[r2SCAN+rVV10//rev-vdW-DF2] reaction WH2Cp2(g) + 26 O3(g) → W(s) + 10 CO2(g) + 26 O2(g) + 6 H2O(g) (remark: this method missed its lab check, putting depositions too far uphill): electronic energy change of the reaction, ΔE = -101.88 eV, Gibbs reaction energy at 200 °C, all gases at 1 bar each = -111.67 eV, Gibbs reaction energy at 300 °C, all gases at 1 bar each = -113.85 eV, Gibbs reaction energy at 400 °C, all gases at 1 bar each = -115.97 eV
[r2SCAN+rVV10//rev-vdW-DF2] the reaction Cu(hfac)(vtms)(g) + 21/16 O2(g) → Cu(s) + vtms(g) + 5/4 CF4(g) + 7/8 CO2(g) + 23/8 CO(g) + HF(g), hfac: hexafluoroacetylacetonate, vtms: vinyltrimethylsilane, SiC5H12 (remark: this method missed its lab check, putting depositions too far uphill): electronic energy change of the reaction, ΔE = -3.06 eV, Gibbs reaction energy at 200 °C, all gases at 1 bar each = -6.88 eV, Gibbs reaction energy at 300 °C, all gases at 1 bar each = -7.61 eV, Gibbs reaction energy at 400 °C, all gases at 1 bar each = -8.34 eV